## ZB AlN containing 25% magnesium and 8.33% molybdenum (cation basis), stress-free, one quasi-random Al32Mg12Mo4N48 cell
r²SCAN results
remark: not checked against measurements
relative energy (wurtzite phase = 0): 8.4 meV per formula unit

## layered hexagonal (held flat) GaN with Er on 16.7% of the cation sites, stress-free, one quasi-random Ga40Er8N48 cell
r2SCAN+rVV10 results
remark: not checked against measurements
relative energy (wurtzite phase = 0): 358.6 meV per formula unit

## ZB GaN containing 12.5% magnesium and 12.5% titanium (cation basis), stress-free, one quasi-random Ga36Mg6Ti6N48 cell
r²SCAN results
remark: not checked against measurements
relative energy (wurtzite phase = 0): 3.4 meV per formula unit

## ZB AlN containing 4.17% calcium and 2.08% tantalum (cation basis), stress-free, one quasi-random Al45Ca2TaN48 cell
LDA results
remark: not checked against measurements
relative energy (wurtzite phase = 0): 64.3 meV per formula unit

## B3-type GaN:Ge with cation-site occupancies of 12.5% Ge and 4.17% compensating vacancies, stress-free, one quasi-random Ga40Ge6N48 cell
HSE06 on r2SCAN+rVV10 geometries results
remark: not checked against measurements
relative energy (wurtzite phase = 0): 23.4 meV per formula unit

## vacancy-compensated Si-doped Al0.75Sc0.25N in the layered hexagonal phase, kept flat, with 6.25% Si and 2.08% vacancies per cation site, stress-free, one quasi-random Al32Sc12Si3N48 cell
HSE06 on r2SCAN+rVV10 geometries results
remark: not checked against measurements
relative energy (wurtzite phase = 0): 134.9 meV per formula unit

## ZB GaN containing 16.7% magnesium and 16.7% silicon (cation basis), stress-free, one quasi-random Ga32Mg8Si8N48 cell
r2SCAN+rVV10 results
remark: not checked against measurements
relative energy (wurtzite phase = 0): -1.7 meV per formula unit

## ytterbium-doped zinc blende AlN, 16.7 at.% on the cation sublattice, stress-free, one quasi-random Al40Yb8N48 cell
r²SCAN results
remark: not checked against measurements
relative energy (wurtzite phase = 0): 79.1 meV per formula unit

## AlN, layered hexagonal, buckling suppressed by constraint, B dopant on 12.5% of cation sites, stress-free, one quasi-random Al42B6N48 cell
PBEsol results
remark: not checked against measurements
relative energy (wurtzite phase = 0): 268.9 meV per formula unit

## rocksalt (RS) GaN supercell with 12.5 substitutional Mg atoms per 100 cation sites and 4.17 compensating vacancies per 100 N sites, stress-free, one quasi-random Ga42Mg6N46 cell
r²SCAN results
remark: the same calculation in r2SCAN+rVV10 missed its lab check
relative energy (wurtzite phase = 0): 649.4 meV per formula unit

## rock salt-type AlN:Sc (16.7% of cations), stress-free, one quasi-random Al40Sc8N48 cell
LDA results
remark: the same calculation in r2SCAN+rVV10 missed its lab check
relative energy (wurtzite phase = 0): 116.3 meV per formula unit

## zinc blende ZnO with Cd on 33.3% of the cation sites, stress-free, one quasi-random Zn32Cd16O48 cell
HSE06 on r2SCAN+rVV10 geometries results
remark: not checked against measurements
relative energy (wurtzite phase = 0): 20.6 meV per formula unit

## scandium-doped zinc blende GaN, 41.7 at.% on the cation sublattice, stress-free, one quasi-random Ga28Sc20N48 cell
r2SCAN+rVV10 results
remark: not checked against measurements
relative energy (wurtzite phase = 0): 30.1 meV per formula unit

## dysprosium-doped zinc blende AlN, 33.3 at.% on the cation sublattice, stress-free, one quasi-random Al32Dy16N48 cell
HSE06 on r2SCAN+rVV10 geometries results
remark: not checked against measurements
relative energy (wurtzite phase = 0): 95.8 meV per formula unit

## layered hexagonal GaN co-doped with 4.17 cat% Li and 8.33 cat% Zr, held flat, stress-free, one quasi-random Ga42Zr4Li2N48 cell
PBEsol results
remark: not checked against measurements
relative energy (wurtzite phase = 0): 342.3 meV per formula unit

## zinc blende Al0.67Sc0.33N with Ge on 6.25% of the cation sites and compensating vacancies on 2.08% of the cation sites, stress-free, one quasi-random Al28Sc16Ge3N48 cell
PBEsol results
remark: not checked against measurements
relative energy (wurtzite phase = 0): 97.1 meV per formula unit

## layered hexagonal AlN co-doped with 16.7 cat% Ca and 8.33 cat% Ta, held flat, stress-free, one quasi-random Al36Ca8Ta4N48 cell
r²SCAN results
remark: not checked against measurements
relative energy (wurtzite phase = 0): 215.0 meV per formula unit

## erbium-doped zinc blende AlN, 4.17 at.% on the cation sublattice, stress-free, one quasi-random Al46Er2N48 cell
r²SCAN results
remark: not checked against measurements
relative energy (wurtzite phase = 0): 55.2 meV per formula unit

## rock salt-type AlN:Sc (25% of cations), stress-free, one quasi-random Al36Sc12N48 cell
r²SCAN results
remark: the same calculation in r2SCAN+rVV10 missed its lab check
relative energy (wurtzite phase = 0): 136.2 meV per formula unit

## ZB AlN containing 8.33% magnesium and 4.17% tantalum (cation basis), stress-free, one quasi-random Al42Mg4Ta2N48 cell
r2SCAN+rVV10 results
remark: not checked against measurements
relative energy (wurtzite phase = 0): 94.2 meV per formula unit

## zinc blende GaN with Ca on 8.33% of the cation sites and Hf on 8.33% of the cation sites, stress-free, one quasi-random Ga40Ca4Hf4N48 cell
r²SCAN results
remark: not checked against measurements
relative energy (wurtzite phase = 0): 30.3 meV per formula unit

## rock salt-type ZnO:Cd (16.7% of cations), stress-free, one quasi-random Zn40Cd8O48 cell
LDA results
remark: the same calculation in r2SCAN+rVV10 missed its lab check
relative energy (wurtzite phase = 0): 193.4 meV per formula unit

## layered hexagonal (held flat) AlN with Zn on 16.7% of the cation sites and V on 8.33% of the cation sites, stress-free, one quasi-random Al36Zn8V4N48 cell
r²SCAN results
remark: not checked against measurements; a structure wasn't relaxed in its final electronic state; a structure has almost no gap, so the k-mesh may be too coarse
relative energy (wurtzite phase = 0): 233.7 meV per formula unit

## layered hexagonal (held flat) GaN with Sr on 8.33% of the cation sites and Zr on 8.33% of the cation sites, stress-free, one quasi-random Ga40Sr4Zr4N48 cell
PBEsol results
remark: not checked against measurements
relative energy (wurtzite phase = 0): 353.7 meV per formula unit

## layered hexagonal (held flat) Al0.67Sc0.33N with Ga on 50% of the cation sites, stress-free, one quasi-random Ga24Sc16Al8N48 cell
r²SCAN results
remark: not checked against measurements
relative energy (wurtzite phase = 0): 193.8 meV per formula unit

## Al0.67Sc0.33N, layered hexagonal, buckling suppressed by constraint, Lu dopant on 2.08% of cation sites, stress-free, one quasi-random Al31Sc16LuN48 cell
r²SCAN results
remark: not checked against measurements
relative energy (wurtzite phase = 0): 83.4 meV per formula unit

## rock salt GaN whose anion sites are 12.5% O and whose cation sites are 4.17% vacant, the vacancies compensating the O, stress-free, Ga46N42O6 cell
r2SCAN+rVV10 results
remark: this method missed its lab check
relative energy (wurtzite phase = 0): 760.1 meV per formula unit

## NaCl-type AlN with 4.17% Zn and 4.17% Hf substitution on the cation sublattice, stress-free, one quasi-random Al44Zn2Hf2N48 cell
r²SCAN results
remark: the same calculation in r2SCAN+rVV10 missed its lab check
relative energy (wurtzite phase = 0): 351.2 meV per formula unit

## zinc blende ZnO with Sr on 16.7% of the cation sites, stress-free, one quasi-random Zn40Sr8O48 cell
r²SCAN results
remark: not checked against measurements
relative energy (wurtzite phase = 0): 31.0 meV per formula unit

## rock salt GaN with In on 8.33% of the cation sites, stress-free, one quasi-random Ga44In4N48 cell
LDA results
remark: the same calculation in r2SCAN+rVV10 missed its lab check
relative energy (wurtzite phase = 0): 851.1 meV per formula unit

## scandium-doped zinc blende GaN, 33.3 at.% on the cation sublattice, stress-free, one quasi-random Ga32Sc16N48 cell
LDA results
remark: not checked against measurements
relative energy (wurtzite phase = 0): 63.9 meV per formula unit

## rock salt AlN with Ca on 4.17% of the cation sites and Hf on 4.17% of the cation sites, stress-free, one quasi-random Al44Ca2Hf2N48 cell
LDA results
remark: the same calculation in r2SCAN+rVV10 missed its lab check
relative energy (wurtzite phase = 0): 186.9 meV per formula unit